iPrNH2 adsorbed on α-cristobalite SiO2(101) with 4.9 single silanols per nm², associative (non-dissociative) adsorption at 0.61 nm⁻² by r2SCAN+rVV10 → length of the shortest O-H···N H-bond, measured from the surface H atom to the acceptor 1.54 Å, largest adsorption-induced change in C-N bond length 0.018 Å
Zr(NEtMe)4 adsorbed on β-Si3N4(0001) with 6.0 NH2 and 6.0 NH per nm², associative (non-dissociative) adsorption at 0.67 nm⁻² by r2SCAN+rVV10 → length of the shortest N-H···N H-bond, measured from the surface H atom to the acceptor 2.31 Å, largest adsorption-induced change in Zr-N bond length 0.025 Å
AlN(10-10) with one OH on each top Al and one H on each top N, with adsorbed H2S, associative (non-dissociative) adsorption at 1.08 nm⁻² by r2SCAN+rVV10 (remark: the surface is metastable, as it has a lower form) → shortest S-H···O hydrogen bond length, from adsorbate H to acceptor O 1.98 Å, largest adsorption-induced change in S-H bond length 0.020 Å
ZrCp(NMe2)3 adsorbed on hydroxylated monoclinic HfO2(-111), with 2.3 terminal OH, 2.3 bridging OH and 2.3 H2O per nm², associative (non-dissociative) adsorption at 0.76 nm⁻² by r2SCAN+rVV10 → length of the shortest O-H···N H-bond, measured from the surface H atom to the acceptor 1.98 Å, largest adsorption-induced change in Zr-C bond length -0.045 Å, largest adsorption-induced change in Zr-N bond length 0.044 Å, largest adsorption-induced change in C-N bond length 0.012 Å
HCl adsorbed on chlorinated α-Al2O3(0001), with 5.1 terminal Cl and 5.1 bridging OH per nm², coverage 0.73 per nm², intact by r2SCAN+rVV10 → shortest H-bond donated by the adsorbate (Cl–H···Cl, H···acceptor distance) 2.10 Å, largest adsorption-induced change in Cl-H bond length 0.027 Å
MeOH adsorbed on TiN(111), with a full layer of O in the places of the next N, and H on one O in three, associative (non-dissociative) adsorption at 1.08 nm⁻² by r2SCAN+rVV10 (remark: an idealized termination) → length of the shortest O-H···O H-bond, measured from the surface H atom to the acceptor 1.64 Å, largest adsorption-induced change in O-H bond length 0.018 Å, largest adsorption-induced change in C-O bond length 0.009 Å, largest adsorption-induced change in C-H bond length -0.001 Å
CF3COOH/Si(100)-(2×1)-Cl (one Cl bonded to each dimer atom), associative (non-dissociative) adsorption at 0.85 nm⁻² by r2SCAN+rVV10 (remark: at best metastable, as a reacted form is lower in r2SCAN+rVV10) → shortest O-H···Cl hydrogen bond length, from adsorbate H to acceptor Cl 2.60 Å, largest adsorption-induced change in C-O bond length -0.004 Å, largest adsorption-induced change in O-H bond length 0.004 Å, largest change in C-C bond length on adsorption 0.001 Å